4H-SiC (P6₃mc), Ta at the C position, polytype 4H, site C(k), defect charge +1, Ta off-site after relaxation, defect density 1e20 cm^-3, scattering by free carriers excluded, direction-averaged by PBEsol (partly with r2SCAN force constants) + T-matrix and Boltzmann transport (remark: the same calculation in r2SCAN missed its lab check on dopants that give free carriers; the defect's scattering is probably a little low; from a small supercell, whose images affect the defect strongly) => reduction of the lattice thermal conductivity at 300 K 78 %, added thermal resistivity at 300 K 8.2 m K/kW